DFT results

crystal & symmetry & method & net magnetization [Bohr magnetons per atom] \\
\hline
MnNpF6 & Fm-3m, No. 225 & r2SCAN+U & 0.0 \\
HfZrO2S2 & P4mm, No. 99 & r2SCAN+rVV10 & 0.0 \\
imiterite (Ag2HgS2) & - & r2SCAN+rVV10 & 0.0 \\
W3BP2 & Cmcm, No. 63 & DFT (PBE) & 0.0 \\
MgB2O4 (magnesium metaborate) & Pbcn, No. 60 & PBE0 & 0.0 \\
RbAu2PS4 & I222, No. 23 & r2SCAN meta-GGA & 0.0 \\
KSrVO4 & Pnma & r2SCAN meta-GGA & 0.0 \\
Au4In2AlSn3 & P3m1, No. 156 & r2SCAN meta-GGA & 0.0 \\